Formula & Space group & Theory & Result & measured \\
\hline
CsAgCu₂I₄ & I222, #23 & r2SCAN+rVV10 shifted to the HSE06 gap & n_a(589 nm) 2.14; refractive index along the b axis at 589 nm 2.05; refractive index at 589 nm for light polarized along c 2.05 & - \\
BiCdS₂Cl & Pnma, #62 & r2SCAN shifted to the HSE06 gap & n_a(589 nm) 2.79; refractive index along the b axis at 589 nm 3.11; refractive index at 589 nm for light polarized along c 2.89 & - \\
LiPr₄CuO₈ & Cmmm, #65 & r2SCAN shifted to the HSE06 gap & n_a(589 nm) 2.24; refractive index along the b axis at 589 nm 2.12; refractive index at 589 nm for light polarized along c 2.25 & - \\
K3Er3ZrSe8 & R-3m & r2SCAN+rVV10 shifted to the HSE06 gap & index of refraction at 589 nm for light polarized perpendicular to the c-axis 2.73; refractive index at 589 nm for light polarized along c 2.38 & - \\
SrMn₂Sb₂ & P-3m1, #164 & r2SCAN+rVV10 shifted to the HSE06 gap & index of refraction at 589 nm for light polarized perpendicular to the c-axis 3.78; refractive index at 589 nm for light polarized along c 3.99 & - \\
RbCuICl₆ & C2, #5 & r2SCAN+rVV10 shifted to the HSE06 gap & 589 nm refractive index for polarization 30° off the c-axis 1.60; principal refractive index at 589 nm (45° from a) 2.14; refractive index along the b axis at 589 nm 2.22 & - \\
Al₃(PO₄)₂F₃·7H₂O & P-1, #2 & r2SCAN+rVV10 shifted to the HSE06 gap & principal refractive index at 589 nm (35° from a) 1.51; 589 nm refractive index for polarization 42° off the c-axis 1.51; 589 nm refractive index along an indicatrix axis inclined at 13° to b 1.52 & - \\
Ca₂ZnWN₄ & Pmn2₁, #31 & r2SCAN shifted to the HSE06 gap & n_a(589 nm) 2.48; refractive index along the b axis at 589 nm 2.36; refractive index at 589 nm for light polarized along c 2.40 & - \\
MgMnGeO4 & Pnma & r2SCAN+U shifted to the HSE06 gap & n_a(589 nm) 1.79; refractive index along the b axis at 589 nm 1.80; refractive index at 589 nm for light polarized along c 1.84 & - \\
Tl₃Np₃ZrS₈ & R-3m, #166 & r2SCAN+rVV10 shifted to the HSE06 gap & index of refraction at 589 nm for light polarized perpendicular to the c-axis 3.36; refractive index at 589 nm for light polarized along c 2.84 & - \\
Ca2YPaO6 & R3 & r2SCAN shifted to the HSE06 gap & index of refraction at 589 nm for light polarized perpendicular to the c-axis 1.92; refractive index at 589 nm for light polarized along c 1.90 & - \\
CsAl3P6O20 & Aea2 & r2SCAN shifted to the HSE06 gap & n_a(589 nm) 1.54; refractive index along the b axis at 589 nm 1.54; refractive index at 589 nm for light polarized along c 1.55 & - \\
Rb4BiF & Cmcm & r2SCAN shifted to the HSE06 gap + spin-orbit coupling & n_a(589 nm) 2.35; refractive index along the b axis at 589 nm 2.36; refractive index at 589 nm for light polarized along c 2.08 & - \\
Au2Ga2Se3S & C2 & r2SCAN shifted to the HSE06 gap & principal refractive index at 589 nm (4° from a) 3.02; refractive index along the b axis at 589 nm 3.06; refractive index at 589 nm approximately along c* 3.11 & - \\
Sr₅Cr₃F₁₉ & P1, #1 & r2SCAN+U shifted to the HSE06 gap & principal refractive index at 589 nm (15° from a) 1.52; 589 nm refractive index for polarization 38° off the c-axis 1.53; 589 nm refractive index along an indicatrix axis inclined at 48° to b 1.53 & - \\
C₂H₅O₆P & P2₁/c, #14 & r2SCAN+rVV10 shifted to the HSE06 gap & refractive index at 589 nm approximately along c* 1.53; refractive index along the b axis at 589 nm 1.55; principal refractive index at 589 nm (3° from a) 1.57 & - \\
Cs₃PmDy₂Te₆ & C2/m, #12 & r2SCAN+rVV10 shifted to the HSE06 gap & n(589 nm, E ⊥ ab) 2.63; refractive index along the b axis at 589 nm 2.85; n_a(589 nm) 2.85 & - \\
nitrate of potash phase II & - & r2SCAN shifted to the HSE06 gap & n_a(589 nm) 1.36; refractive index along the b axis at 589 nm 1.63; refractive index at 589 nm for light polarized along c 1.63 & refractive index 1.335 (at 589 nm, lower of two listed indices) \\
manganese thiocyanate & C2/m, #12 & r2SCAN+rVV10 shifted to the HSE06 gap & refractive index at 589 nm approximately along c* 1.78; refractive index along the b axis at 589 nm 1.80; principal refractive index at 589 nm (9° from a) 2.58 & - \\
Rb₄P₂O₇ & P6₃/mmc, #194 & r2SCAN shifted to the HSE06 gap & index of refraction at 589 nm for light polarized perpendicular to the c-axis 1.54; refractive index at 589 nm for light polarized along c 1.53 & - \\
BiInTe₃ & P2₁/m, #11 & r2SCAN+rVV10 shifted to the HSE06 gap & principal refractive index at 589 nm (29° from a) 3.89; refractive index along the b axis at 589 nm 4.15; 589 nm refractive index for polarization 29° off the c-axis 4.20 & - \\
Fe₂O(SO₄)₂ & C2/m, #12 & r2SCAN+U shifted to the HSE06 gap & refractive index along the b axis at 589 nm 1.86; 589 nm refractive index for polarization 13° off the c-axis 1.88; principal refractive index at 589 nm (54° from a) 1.92 & - \\
C7H3NO6U & P21/c & r2SCAN+rVV10 shifted to the HSE06 gap & 589 nm refractive index for polarization 15° off the c-axis 1.64; refractive index along the b axis at 589 nm 1.83; principal refractive index at 589 nm (45° from a) 1.88 & - \\
nickel thiogallate & P-3m1, #164 & r2SCAN+rVV10 shifted to the HSE06 gap & index of refraction at 589 nm for light polarized perpendicular to the c-axis 2.68; refractive index at 589 nm for light polarized along c 2.70 & - \\
caesium antimonide & P6₃/mmc, #194 & r2SCAN+rVV10 shifted to the HSE06 gap & index of refraction at 589 nm for light polarized perpendicular to the c-axis 2.53; refractive index at 589 nm for light polarized along c 3.08 & Cs3Sb (phase not stated): refractive index 2.96 (at 532 nm) \\
Ca₃NbAs₃O & Pnma, #62 & r2SCAN shifted to the HSE06 gap & n_a(589 nm) 2.99; refractive index along the b axis at 589 nm 4.36; refractive index at 589 nm for light polarized along c 4.31 & - \\
Y₂Pd₂O₅ & P4₂/m, #84 & r2SCAN shifted to the HSE06 gap & index of refraction at 589 nm for light polarized perpendicular to the c-axis 2.44; refractive index at 589 nm for light polarized along c 2.69 & - \\
Ca₂VO₄Cl & Pbcm, #57 & r2SCAN shifted to the HSE06 gap & n_a(589 nm) 1.94; refractive index along the b axis at 589 nm 1.90; refractive index at 589 nm for light polarized along c 1.93 & - \\
NaLa2CuS4 & Cmcm & r2SCAN+rVV10 shifted to the HSE06 gap & n_a(589 nm) 2.54; refractive index along the b axis at 589 nm 2.48; refractive index at 589 nm for light polarized along c 2.63 & - \\
RbLuMnSe₃ & Cmcm, #63 & r2SCAN+rVV10 shifted to the HSE06 gap & n_a(589 nm) 2.49; refractive index along the b axis at 589 nm 2.27; refractive index at 589 nm for light polarized along c 2.53 & - \\
BaV₂SiO₈ & C2/m, #12 & r2SCAN shifted to the HSE06 gap & principal refractive index at 589 nm (11° from a) 1.96; refractive index along the b axis at 589 nm 1.98; 589 nm refractive index for polarization 15° off the c-axis 2.03 & - \\
Ag2GaAlO4 & P-3m1 & r2SCAN shifted to the HSE06 gap & index of refraction at 589 nm for light polarized perpendicular to the c-axis 2.33; refractive index at 589 nm for light polarized along c 2.22 & - \\